Computed values

AlF3, recoiling Al atom, α-AlF3 structure, bonded to 6 F, 176-atom cell at 0 K, kicked along [0.3 0.7 -1 0.59], 9° from pointing at a bonded neighbour, on a line that passes 0.3 Å from the F atom 1.8 Å ahead by r²SCAN molecular dynamics → peak kinetic energy of the most energetic secondary recoil for a primary recoil of 42.8 eV 27.3 eV, peak kinetic energy of the most energetic secondary recoil for a primary recoil of 51.4 eV 33.5 eV, peak kinetic energy of the most energetic secondary recoil for a primary recoil of 61.6 eV 40.8 eV, peak kinetic energy of the most energetic secondary recoil for a primary recoil of 67.5 eV 45.0 eV, peak kinetic energy of the most energetic secondary recoil for a primary recoil of 74 eV 49.5 eV
aluminium nitride (AlN) (space group P6_3mc), Al primary knock-on atom (PKA), wurtzite structure, bonded to 4 N, 192-atom cell at 0 K, kicked about 3° off [0001], 3° from pointing at a bonded neighbour, on a line that passes 0.1 Å from the N atom 1.9 Å ahead by r²SCAN molecular dynamics → peak kinetic energy of the most energetic secondary recoil for a primary recoil of 35.7 eV 23.4 eV, peak kinetic energy of the most energetic secondary recoil for a primary recoil of 42.8 eV 28.9 eV, peak kinetic energy of the most energetic secondary recoil for a primary recoil of 51.4 eV 35.6 eV, peak kinetic energy of the most energetic secondary recoil for a primary recoil of 61.6 eV 43.7 eV, peak kinetic energy of the most energetic secondary recoil for a primary recoil of 74 eV 53.7 eV, peak kinetic energy of the most energetic secondary recoil for a primary recoil of 88.7 eV 65.6 eV
gallium mononitride (GaN) (space group P6_3mc), N primary knock-on atom (PKA), wurtzite structure, bonded to 4 Ga, 192-atom cell at 0 K, kicked along [-0.79 -0.21 1 -0.34], 40° from pointing at a bonded neighbour, on a line that passes 1.2 Å from the Ga atom 1.5 Å ahead by r²SCAN molecular dynamics → peak kinetic energy of the most energetic secondary recoil for a primary recoil of 35.7 eV 11.6 eV, peak kinetic energy of the most energetic secondary recoil for a primary recoil of 39.1 eV 12.8 eV, peak kinetic energy of the most energetic secondary recoil for a primary recoil of 42.8 eV 11.7 eV